Computed values

[BEEF-vdW, on RPBE's structures] Pd₅Se₂ [No. 15], (310) surface plane, slab: large: adsorption energy of OOH by BEEF-vdW = 4.133 eV